First-principles data

gas-phase dissociative electron attachment e⁻ + ZrCl3(NMe2) → ZrCl3 + NMe2⁻ by r²SCAN-D4//ωB97X-D3(BJ) (remark: not checked against measurements) => thermochemical onset at 0 K 3.29 eV
the gas-phase dissociative ionization e⁻ + TaF(NH2) → TaF⁺ + NH2 + 2 e⁻ by CCSD(T)//ωB97X-D3(BJ) (remark: not checked against measurements; a ground state's spin is unsure) => thermochemical onset at 0 K 12.13 eV
Ta(HI)(NH) adsorbed on N-terminated ε-TaN(10-11) by rev-vdW-DF2 => N–H bond length in the adsorbate 1.03 Å
amorphous In-Ga-Zn oxide (In:Ga:Zn = 1:3:2), O atom (neighbours Ga at 1.86 Å (which has 4 O), Zn at 2.09 Å (4 O), In at 2.13 Å (5 O), In at 2.39 Å (6 O)), defect-free, quenched sample 2, 1 eV broadening, energy scale calibrated to ZnO's measured peak by LAK with a full core hole on r²SCAN geometries (remark: not checked against measurements; a learned potential made the glass) => peak absorption cross section at the oxygen K edge (1st peak out of 2) 1.03 Mb, O K-edge XAS intensity at the top of peak 2 of 2 (as a cross section) 1.01 Mb
low-cristobalite SiO₂(101) (single-silanol coverage: 4.9 nm⁻²), band of the Si-O stretch of OH bonded to Hf and Si (mixed with the motion of the slab's own bonds; one mode per cell) at the reacting site before the step O-HfCl3* + H2O → O-HfCl2(OH)* + HCl (earlier: HfCl4 binds at O-H and loses Cl as HCl), in-plane cell area of 1.6 nm² by r²SCAN+rVV10 => average length of the stretching bonds 1.675 Å, longitudinal Cartesian force constant between the bonded atoms 18.7 eV/Å²
amorphous InGaZnO4, O atom (bonded to 1 Ga and 3 Zn at 1.84 to 2.05 Å), defect-free, quenched sample 8 by HSE06 on r²SCAN geometries (remark: such values missed their lab check; a learned potential made the glass) => ¹⁷O quadrupole coupling constant (C_Q) -2.53 MHz
Ir(211) with adsorbed IrO₃ by RPBE//rev-vdW-DF2 (remark: the same calculation in rev-vdW-DF2 missed its lab check on binding energies) => ΔG_ads (harmonic approximation, 200 °C, 10 Pa) -1.56 eV, ΔG_ads (harmonic approximation, 300 °C, 10 Pa) -1.27 eV, ΔG_ads (harmonic approximation, 400 °C, 10 Pa) -0.99 eV
rock-salt magnesium monoxide, magnesium-site yttrium (YMg), q = +1, n_def = 1 × 10²⁰ cm⁻³, no scattering by free carriers by PBEsol (partly with r²SCAN force constants) + T-matrix and Boltzmann transport (remark: the same calculation in r2SCAN missed its lab check on dopants that give free carriers; the defect's scattering is probably a little low) => average rate of phonon scattering by defects at 2 THz 0.71 ns⁻¹, average rate of phonon scattering by defects at 3 THz 4.7 ns⁻¹, average rate of phonon scattering by defects at 4 THz 33 ns⁻¹, average rate of phonon scattering by defects at 6 THz 160 ns⁻¹, average rate of phonon scattering by defects at 8 THz 92 ns⁻¹, average rate of phonon scattering by defects at 12 THz 190 ns⁻¹
amorphous phase of In-Ga-Zn-O with 4:2:3 cation stoichiometry, O atom (bonded to 1 In and 2 Zn; 3.94 Å from the defect) at an O vacancy (charge 0; the missing O was bonded to 2 In and 2 Zn; nearest metals In at 1.7 Å, In at 2.2 Å, Zn at 2.2 Å, Zn at 2.6 Å and In at 3.4 Å) by LAK on r²SCAN geometries (remark: such values missed their lab check; a learned potential made the glass) => ¹⁷O quadrupole coupling constant (C_Q) 4.48 MHz
gaseous GeO, name: germanium monoxide by ωB97M-V without VV10//ωB97X-D3(BJ) => net dipole moment 3.66 D
dissociative electron attachment to gas-phase AlBr₃(CO) giving AlBr₂(CO)⁻ (a weakly bound complex of fragments) + Br by ωB97M-V//ωB97X-D3(BJ) (remark: not checked against measurements) => thermochemical onset at 0 K 1.92 eV
amorphous Ga₂O₃, O atom (bonded to 3 Ga; 2.75 Å from the defect) at an O vacancy (charge 0; the missing O was bonded to 4 Ga; nearest metals Ga at 1.5 Å, Ga at 1.8 Å, Ga at 2.3 Å, Ga at 2.3 Å and Ga at 3.4 Å) by HSE06 on r²SCAN geometries (remark: such values missed their lab check; a learned potential made the glass) => ¹⁷O quadrupole coupling constant (C_Q) 4.37 MHz
β-Si3N4(0001) with 6.0 OH and 6.0 NH per nm², ordered monolayer of the silanetriol C11H26O3Si (O-H* + R-Si(OH)3 → O-Si(OH)2R* + H2O, R = undecyl), 2 molecules per nm², 1 per cell by rev-vdW-DF2 (remark: this kind of calculation missed its lab check; such changes were mostly too negative; the silanes aren't cross-linked) => work function shift ΔΦ on coating (vacuum-level step, excluding band bending) -0.26 eV
formation of SiH₃* and hfac* from SiH₃OC(CF₃)(CHC(CF₃)(O))* on the (111) facet of Rh, hfac: hexafluoroacetylacetonate by r²SCAN+rVV10//rev-vdW-DF2 (remark: the same calculation in rev-vdW-DF2 missed its lab check; it probably has a faster way to split; only an estimate, as no saddle converged; the slab's lower magnetic state isn't used; a reactant or product has no intact minimum) => ETS relative to the gas-phase reactant -0.56 eV
Mo-doped ZnO (P63mc, 2.08% of Zn sites substituted, 8.8×10²⁰ cm⁻³), periodically doped with neutral impurities, r2SCAN cell parameters from before doping, excluding SOC by r2SCAN (remark: not checked against measurements) => theoretical centre of gravity of the majority-spin impurity band in the band gap above the top of the valence band 0.90 eV, theoretical bottom of the majority-spin impurity band in the band gap, measured from the valence band maximum 0.90 eV, theoretical energy from the top of the valence band to the top of the majority-spin impurity band within the bandgap 0.91 eV, electron occupancy of the in-gap impurity band in the majority-spin channel 100 %, proportion of the impurity-induced majority-spin gap states residing on molybdenum 69 %, proportion of the impurity-induced majority-spin gap states on the molybdenum atom's nearest neighbours 20 %
intermediate in the aqueous oxidation of the Si-As bond of Si(OH)3-AsH2 (a cluster model of arsenic-doped silicon) by HO2⁻, 3 further explicit waters, etchant at 1 mol/L, multistep oxidation; at this point: adduct by ωB97M-V/SMD//B3LYP-D4 => Si–As(leaving group) Wiberg bond index 0.80, IAO net charge q(Si) of the central atom 1.59 e, IAO partial charge of the leaving arsenic atom -0.19 e